formula & case & method & remark & classical hole trapping barrier from configuration-coordinate potential energy curves, defect charge -1 before capture [eV] & nonradiative hole capture barrier in the Marcus approximation, charge state -1 before capture [eV] \\
\hline
ferroelectric orthorhombic hafnium dioxide & indium substituting for hafnium (In$_{Hf}$), spin magnetic moments of 1 and 0 μB in charge states 0 and -1, respectively & DFT-HSE06 & the same atoms are lower as another defect; from an extrapolated curve; such barriers missed their lab check, and real ones can be far lower & 0.04 & 0.07 \\